Calculated properties

Formula & Space group & System & Method & Bader charge of Al (ground state) [e] & Change in the Bader charge of Al (from the perfect crystal) [e] \\
\hline
alpha-aluminum oxide & R-3c & nearest-neighbor V$_{O}$–Zn$_{Al}$ pair, charge +1, atom: Al with 5 O at 1.79 to 1.94 Å, 2.1 Å from the defect & r2SCAN meta-GGA & 2.49 & -0.03 \\